crystal; symmetry; method; remark; result
rhombohedral CuRhIrBa; R3m; r2SCAN; -; lowest zone-centre optic mode frequency (negative when imaginary) 45.72 1/cm
cubic Co2NbMg; Fm-3m; SevenNet-0 (machine-learned potential); -; lowest zone-centre optic mode frequency (negative when imaginary) 111.9 1/cm
orthorhombic AlAuLa; Imm2; PBEsol; -; lowest zone-centre optic mode frequency (negative when imaginary) 51.32 1/cm
Ni5Ge; Cmmm; PBEsol; -; lowest zone-centre optic mode frequency (negative when imaginary) 165.3 1/cm
Zr3Fe2Cu; P4/mmm; PBEsol; -; lowest zone-centre optic mode frequency (negative when imaginary) 57.81 1/cm
Na2AgCl3; I4/mmm; PBEsol; -; "lowest zone-centre optic mode frequency (negative when imaginary) 40.59 1/cm; one-third of the trace of the high-frequency dielectric tensor 3.406; isotropically averaged refractive index n(λ → ∞) 1.846; ne − no -0.062"
orthorhombic Zn4MgO5; Immm; rigid-ion Morse (force field); -; lowest zone-centre optic mode frequency (negative when imaginary) 135.6 1/cm
rhombohedral Sn4AgPd2; R-3m; PBEsol; -; lowest zone-centre optic mode frequency (negative when imaginary) 46.31 1/cm
MoAl4; I4/m; SevenNet-0 (machine-learned potential); doubtful: it relaxed to a cell whose proportions differ from the given one's by over 8%; lowest zone-centre optic mode frequency (negative when imaginary) 107.0 1/cm
monoclinic Sn2Ag3Au4; C2/m; r2SCAN; -; lowest zone-centre optic mode frequency (negative when imaginary) 33.47 1/cm
tetragonal Ga2AuPdCa; P4/nmm; PET-OMat-S (machine-learned potential); -; lowest zone-centre optic mode frequency (negative when imaginary) 45.82 1/cm
Sc6Ir5Pt; Cmmm; PET-OMAD-S (machine-learned potential); -; lowest zone-centre optic mode frequency (negative when imaginary) 81.13 1/cm
orthorhombic LiKBr2; Cmcm; PBEsol; -; lowest zone-centre optic mode frequency (negative when imaginary) -29.19 1/cm
rhombohedral ScSiSe3; R-3; rVV10; -; lowest zone-centre optic mode frequency (negative when imaginary) 73.78 1/cm
tetragonal Al3CuCo2; P4/mmm; MACE-MPA-0 (machine-learned potential); -; lowest zone-centre optic mode frequency (negative when imaginary) 122.8 1/cm
monoclinic GaZn2Rh; P21/m; PBEsol; -; lowest zone-centre optic mode frequency (negative when imaginary) 57.44 1/cm
monoclinic Pd2Sr3Ge4; C2/m; MACE-MPA-0 (machine-learned potential); -; lowest zone-centre optic mode frequency (negative when imaginary) 51.37 1/cm
orthorhombic InKS; Cmcm; PBEsol; -; lowest zone-centre optic mode frequency (negative when imaginary) 48.85 1/cm
orthorhombic ZnHgMgS3; Imm2; PBEsol; -; lowest zone-centre optic mode frequency (negative when imaginary) 36.57 1/cm
Zr2TiZn3; P4/mmm; PBEsol; -; lowest zone-centre optic mode frequency (negative when imaginary) 105.6 1/cm
YZrBi; I4/mmm; PBEsol; -; lowest zone-centre optic mode frequency (negative when imaginary) 62.96 1/cm
tetragonal Al2Ag2La; I4/mmm; MACE-MPA-0 (machine-learned potential); -; lowest zone-centre optic mode frequency (negative when imaginary) 64.91 1/cm
tetragonal RuYSi; P4/nmm; PET-OMAD-S (machine-learned potential); -; lowest zone-centre optic mode frequency (negative when imaginary) 120.4 1/cm
hexagonal Mn3LaGe2; P63/mmc; PBEsol; -; lowest zone-centre optic mode frequency (negative when imaginary) -131.4 1/cm